Simulation summary

Compound  Case  Theory  Remark  Result
SiH3 adlayer on the Si-terminated C54 TiSi2(111) surface  in-plane cell area 1.36 nm²  RPBE//rev-vdW-DF2  not checked against measurements; the surface itself rearranges; lies above a mixture of thinner and denser layers in rev-vdW-DF2  mean formation energy per adsorbate (7.3 per nm², against SiH4(g) and H2(g)) 0.28 eV
Br adlayer on the Mo(321) surface  in-plane cell area 1.11 nm²  RPBE//rev-vdW-DF2  -  mean formation energy per adsorbate (0.9 per nm², against Br2(g)) -2.68 eV; mean formation energy per adsorbate (2.7 per nm², against Br2(g)) -2.72 eV; mean formation energy per adsorbate (4.5 per nm², against Br2(g)) -2.45 eV; mean formation energy per adsorbate (5.4 per nm², against Br2(g)) -2.38 eV; mean formation energy per adsorbate (6.3 per nm², against Br2(g)) -2.27 eV; mean formation energy per adsorbate (7.2 per nm², against Br2(g)) -2.15 eV
an adlayer of atomic C on Si-terminated HfSi(210) (axes b < c < a)  1.07 nm² cell  optB88-vdW//rev-vdW-DF2  not checked against measurements; the surface itself rearranges; lies above a mixture of thinner and denser layers in rev-vdW-DF2  mean formation energy per adsorbate (9.4 per nm², against CH4(g) and H2(g)) 2.12 eV
adlayer of CH3C on Si-terminated IrSi(011) (axes b < a < c)  in-plane cell area 1.57 nm²  rev-vdW-DF2  not checked against measurements; the surface itself rearranges; at best metastable in rev-vdW-DF2  mean formation energy per adsorbate (10.2 per nm², against CH4(g) and H2(g)) 2.82 eV